Simulation summary

Crystal	System	Theory	Remark	Result
clean (0001) surface of ruthenium	reaction HfCp(NMe2)3 → C11H22HfN3* + H* (by C-H scission; HfCp(NMe2)3 = (cyclopentadienyl)tris(dimethylamido)hafnium) at a full inhibitor layer of methanesulfonic acid (bound by MeSO3H → CH3SO3* + ½ H2; 5.7 per nm²), lateral cell area 1.57 nm², under 10 Pa of gas	transition-state theory on rev-vdW-DF2//r2SCAN+rVV10	not checked against measurements; a higher saddle may lie on the way; an inhibitor lifts off the surface, over an unknown barrier; includes a rearrangement of the surface; the inhibitors move aside, over an unknown barrier; with estimated vibrations	Arrhenius activation energy of the reaction from the adsorbed state (250 °C) 0.96 eV; log10 of the rate constant of the reaction from the adsorbed state in s⁻¹ (250 °C) -0.9; log10 of the reaction probability per collision (250 °C) -14.9
a-SiO$_2$ (4.1 OH/nm²)	reaction O-H* + MoO2Cl2 → O-MoO2Cl* + HCl at a full inhibitor layer of butyl(dimethylamino)dimethylsilane (bound by SiMe2(nBu)(NMe2) + H* → SiC6H15* + C2H7N; 2.1 per nm²), lateral cell area 1.45 nm², under 10 Pa of gas	transition-state theory on ωB97M-V//r2SCAN+rVV10	not checked against measurements; one patch of a glass that a learned potential made; the slab has a lower form; with estimated vibrations	Arrhenius activation energy of the reaction from the adsorbed state (400 °C) 0.91 eV; log10 of the rate constant of the reaction from the adsorbed state in s⁻¹ (400 °C) 5.5; log10 of the reverse rate constant in s⁻¹ (400 °C) 9.8; log10 of the reaction probability per collision (400 °C) -7.8
bare W(110)	reaction Mo(cht)(CO)3 → Mo(cht)(CO)2* + CO* (Mo(cht)(CO)3 = tricarbonyl(cycloheptatriene)molybdenum) at a full inhibitor layer of 3-hexyne (bound by hexyne → C6H9* + ½ H2; 3.4 per nm²), 1.48 nm² cell, gas at 10 Pa	transition-state theory on rev-vdW-DF2//r2SCAN+rVV10	not checked against measurements; an unconfirmed saddle; with estimated vibrations	Arrhenius activation energy of the reaction from the adsorbed state (250 °C) 1.68 eV; log10 of the rate constant of the reaction from the adsorbed state in s⁻¹ (250 °C) -6.5; log10 of the forward rate per site in s⁻¹, ignoring the reverse reaction (250 °C) -16.4
a-HfO$_2$ (6.7 OH/nm²)	reaction O-H* + SiMe3(NHSiMe3) → O-SiMe3* + SiMe3(NH2) (SiMe3(NHSiMe3) = hexamethyldisilazane), lateral cell area 1.19 nm², under 10 Pa of gas	transition-state theory on ωB97M-V//r2SCAN+rVV10	r2SCAN+rVV10 missed its lab check on sticking probabilities; a lower path may exist; one patch of a glass that a learned potential made	Arrhenius activation energy of the reaction from the adsorbed state (250 °C) 1.02 eV; log10 of the rate constant of the reaction from the adsorbed state in s⁻¹ (250 °C) 1.7; log10 of the reverse rate constant in s⁻¹ (250 °C) -2.5; log10 of the reaction probability per collision (250 °C) -7.3